DFT results

Calculations on Ta substituting for Ti in TiSi2 (C2/c) (1 in 10) with MS-PBEl (remark: doubtful: it includes the strain energy of another functional's geometry) yield an energy of substitution of 0.8 eV. Calculations on the (100) surface of RuIr5 (Cmmm) (7.6 Å film) with DFT-LDA yield an E_vac − E_F of 5.3 eV. Calculations on a substitutional iron impurity at the tantalum site (site 2 of 2) in 4Hb-TaSe2 (1 in 12) with BEEF-vdW yield a density of states N(E) averaged over approximately E_F ± 0.4 eV of 0.438 states/eV per atom. With HSE06+D3(BJ), we obtain for Pt3TeS3Se2 (P3m1) a density of states N(E) averaged over approximately E_F ± 0.4 eV of 0.109 states/eV per atom. With DFT-LDA, we obtain for the (001) surface of FePt2 (I4/mmm) (11.3 Å film) an E_vac − E_F of 5.3 eV. With r2SCAN meta-GGA, we obtain for BaPdSi (P2_13) a mean atomic volume of 25 Å³/atom. With HSE06 hybrid DFT, we obtain for the (11-20) surface of Pb3Sn2Se2Te3 (R3m) (4.4 Å film) an ionization energy of 5.0 eV. With GGA-PBEsol, we obtain for SrBe2P2 (I4/mmm) a bulk modulus B_0 of 75 GPa. Calculations on a substitutional zirconium impurity at the titanium site in Hf5TiN6 (P-6m2) (1 in 4) with GGA-PBEsol yield a density of states N(E) averaged over approximately E_F ± 0.4 eV of 0.247 states/eV per atom. Calculations on a substitutional chromium impurity at the manganese site in SrMn2F6 (C2/m) (1 in 8) with DD-RSH-CAM (remark: not the ground state) yield a computed largest energy gap near the Fermi level of 7.663 eV, a computed electronic gap between occupied and empty levels of 7.663 eV, a total spin magnetic moment of the cell of 39 μB and a maximum site-projected spin moment of 4.516 μB. With GGA-PBEsol, we obtain for neutral gallium on the thallium site (site 1 of 2) in YTl2GaI6 (R3) (30-atom cell, from the pure elements) a defect formation energy of 0.7 eV. Calculations on the (100) surface of BaMg2As2 (I4/mmm) (12.9 Å film) with HSE06 hybrid DFT yield an ionization energy of 4.1 eV.